First-principles data

OH-terminated amorphous InGaZnO₄ (6.9 OH nm⁻²), surface Zn atom (bonded to 4 O; 2.5 Å below the adsorbate-free surface's top heavy atom) beside the adsorbed product of the step O-AlMe2* + H2O → O-AlMe(OH)* + CH4 (earlier: AlMe3 monomer binds at O-H and loses Me as CH4), coverage 0.86 per nm² | HSE06 ΔSCF on r2SCAN+rVV10 geometries (remark: its lab check passed, but had no case like this; one small patch, and a learned potential made the glass; the surface is metastable, as it has a lower form; its calibration, in a metal, may not carry over; the product may have lower forms) | Zn 2p3/2 binding energy (referenced to the vacuum level of the adsorbate-free surface, calibrated to one measured line): 1026.11 eV